crystal  space group  system  method  remark  result
NbMoN2  P63/mmc  (11-20) surface, 5.8 Å film  PBEsol  -  density of states within about 0.2 eV of the Fermi level 0.544 states/eV per atom
Pd5Au4Bi  P4/mmm  (110) surface, 7.1 Å film  r2SCAN  doubtful: the cells may differ in a second way, such as a distortion that only some of them made, so their differences needn't come from the stated change  work function 4.99 eV